DFT results

rhombohedral BTO [R3m], point defect Ru_Ti, 1 of 9 replaced by DFT-PBEsol → substitution energy E_sub 6.7 eV
NaBH3 [P-1], K substituting for Na, 1 in 12 by hybrid DFT (HSE06) → substitution energy E_sub -0.1 eV
Ge4 S2 Sn1 Te3 [R3m], (11-20) surface, 8.1-Å-thick slab by DFT (r2SCAN) → average nearest-neighbor distance 2.590 Å, film thickness (nucleus to nucleus) 6.416 Å, minimum distance between any two atoms 2.328 Å
A15 triniobium tin [Pm-3n], point defect Ag_Sn, 1 of 8 replaced by DFT (r2SCAN) → a 5.295 Å, average distance from the dopant site to its 12 nearest neighbors 2.957 Å, ΔV/V (per-atom volumes) -0.540 %
Cd1 P1 Pd5 [P4/mmm], neutral point defect N_i, 28-site supercell, all Δμ = 0 relative to the elemental phases by rev-vdW-DF2 (remark: doubtful: it includes the strain energy of another functional's geometry) → ΔE_f 2.2 eV
MnPt7 [I4/mmm], Mg substituting for Mn, 1 in 4 by hybrid DFT (HSE06) (remark: doubtful) → net μ_spin per cell 14.56 μ_B
Au2 Bi1 In2 Sn1 [R3m], (11-20) surface, 6.9-Å-thick slab by hybrid DFT (HSE06) (remark: doubtful: it includes the strain energy of another functional's geometry) → γ_surf 0.5 J m-2
CuGePS [R3m] by DFT-PBEsol → average DOS within approximately ±0.4 eV of the Fermi level 0.124 states/eV per atom
Pd5 Ti4 Zn1 [P4/mmm] by WC → average DOS within approximately ±0.4 eV of the Fermi level 1.031 states/eV per atom
HgZn3S4 [R3m], neutral Hg vacancy (site 2 of 2), 48-atom cell, from the pure elements by DFT (r2SCAN) → ΔE_f 2.0 eV
Nb5 Te4 [I4/m], (110) surface, 14.5-Å-thick slab by DFT (r2SCAN) → γ_surf 0.4 J m-2
Cu3 Ni4 Zn1 [I4/mmm], point defect Al_Zn, 1 of 4 replaced by MACE-MPA-0 (machine-learned potential) → substitution energy E_sub -1.2 eV
Pt3 Rh1 Si4 Sr2 [P-4m2], point defect La_Sr, 1 of 8 replaced by hybrid DFT (HSE06) → average DOS within approximately ±0.4 eV of the Fermi level 0.351 states/eV per atom
F6 Os1 Zn1 [R-3], point defect Ta_Os, 1 of 4 replaced by r²SCAN+D3(BJ)-ATM → average DOS within approximately ±0.4 eV of the Fermi level 0.198 states/eV per atom, spin polarization around the Fermi energy -97.56 %, net μ_spin per cell 5 μ_B, maximum local spin moment 1.015 μ_B
Ga2 S2 Te1 [I4_1md], point defect Co_Ga, 1 of 16 replaced by GW (G0W0@r²SCAN) (remark: doubtful: the run may have ended in a false, metastable or unconverged electronic or spin state) → calculated largest energy gap near the Fermi level 1.544 eV
Ba4Pt8As3P [C222] by PET-MAD-S 1.6 (machine-learned potential) → formation enthalpy -1.0 eV per atom
Bi1 Mg1 O3 [R-3] by DFT (r2SCAN) → atomic volume 13 A^3/atom
Ag2Cu3 [I4/mmm], (101) surface, 8.2 Å film by DFT-PBEsol → work function 4.5 eV
Hf2 N3 Zr2 [R3m], neutral point defect V_N (next to 3 Hf and 3 Zr), calculated in a cell of 28 atoms by DFT-PBEsol (remark: doubtful: the average over energy may be far from the value at the Fermi level itself, and can even change the other way) → average DOS within approximately ±0.4 eV of the Fermi level 0.471 states/eV per atom
Mo1 Rh2 [Pnma], point defect Fe_Rh (site 1 of 2), 1 of 16 replaced by hybrid DFT (HSE06) → average DOS within approximately ±0.4 eV of the Fermi level 0.415 states/eV per atom
Mn1 Ta1 Te2, neutral point defect V_Mn in a sheet, calculated in a cell of 32 atoms by DFT (r2SCAN) (remark: doubtful) → work function 4.5 eV
Al4 Cu1 In1 O8 [F-43m] by SOGGA11-X (remark: doubtful) → calculated largest energy gap near the Fermi level 3.985 eV
Au1 Se1 Te1 [P2/c], neutral point defect Au_Se, calculated in a cell of 24 atoms by mBEEF → average DOS within approximately ±0.4 eV of the Fermi level 0.291 states/eV per atom
Rb2VBr6 [Fm-3m], neutral He interstitial, 36-atom cell, from the pure elements by DFT (r2SCAN) (remark: doubtful: it includes the strain energy of another functional's geometry) → ΔE_f 0.4 eV
Ca1 Hf2 Ir2 [I4/mmm], point defect Sc_Hf, 1 of 10 replaced by DFT (r2SCAN) → average DOS within approximately ±0.4 eV of the Fermi level 0.572 states/eV per atom
Co1 Rh1 Sn1 Ti1 [F-43m] by DFT (r2SCAN) (remark: not the ground state) → average DOS within approximately ±0.4 eV of the Fermi level 0.242 states/eV per atom, spin polarization around the Fermi energy 73.94 %, maximum local spin moment 1.650 μ_B
La4AuAg2Ga [R-3m] by DFT-PBEsol → formation enthalpy -0.4 eV per atom
Cr1 Rh2, (010)-oriented film, ~14 Å thick ({10-10} of the parent hexagonal lattice), outermost Rh replaced by Ir by DFT-PBEsol → average DOS within approximately ±0.2 eV of the Fermi level 1.257 states/eV per atom
Hf3Pt2Se10 [C2/m] by HSE06+D3 → atomic volume 24 A^3/atom
Fe2 Ge1 Si1 [P4/mmm], (110) surface, 7.9-Å-thick slab by DFT-PBEsol → γ_surf 1.6 J m-2
AuSn2 [C2/c], (001) surface, 4.3 Å film by DFT-PBEsol → average DOS within approximately ±0.2 eV of the Fermi level 0.432 states/eV per atom
Mg3 Zn2 [Immm], (100) surface, 6.6-Å-thick slab by hybrid DFT (HSE06) (remark: doubtful: it includes the strain energy of another functional's geometry) → γ_surf 0.8 J m-2